Simulation summary

TS1 (Hf(OH)3-OHf(OH)3 + H3PO4, Hf–O cleavage, HfO2 cluster model, aq.), 2 further explicit waters, etchant at 1 mol/L, a path on which the metal first binds the new group; at this point: Hf-O forms
functional: ωB97M-V/SMD//B3LYP-D4
Hf-O Wiberg bond order (bond to the leaving group): 0.86
intrinsic atomic orbital charge on the central Hf: 1.77 e
intrinsic atomic orbital charge on the leaving O: -0.85 e
Hf-O Wiberg bond order (forming bond): 0.12

TS2 for Hf–O cleavage in Hf(OH)F2-OHf(OH)3 (HfO2 cluster model) by HF + H3O⁺ in water, 3 further explicit waters, etchant at 1 mol/L, its parts already together, a path on which the metal first binds the new group; at this point: 2 H transfers
functional: ωB97M-V/SMD//B3LYP-D4
Hf-O Wiberg bond order (bond to the leaving group): 0.61
intrinsic atomic orbital charge on the central Hf: 1.83 e
intrinsic atomic orbital charge on the leaving O: -0.85 e